DFT results

Formula	Symmetry	Case	lab value	Method	Calculated E_gap [eV]
Co3NiCu3	#107	-	-	r2SCAN	0.00
Nb2MoS5Se	#8	-	-	r2SCAN+D3(BJ)-ATM	0.00
(100)-oriented CaPd2GeSi surface	#107	8.4 Å slab	-	v2-sregTM	0.00
AlB7Sb8	#44	-	-	HSE06	0.91
(111)-oriented Sc2Ir6B surface	#225	4.6 Å slab	-	HSE12s	0.00
Lu4Te3SO3	C2	-	-	r2SCAN	0.75
ZrOsAs	P-62m	(10-10) surface, 22.7 Å film	bulk ZrOsAs (C22 (Fe2P type), P-62m): band gap 0 eV (a metal, no gap)	HSE06	0.00
(100)-oriented Au4GaSnSb2 surface	#139	14.0 Å slab	-	HSE06	0.00